Simulation summary

compound, space group, theory, calculated E_gap [eV]
GaAlBN3, Cmcm, HSE06@PBE, 3.60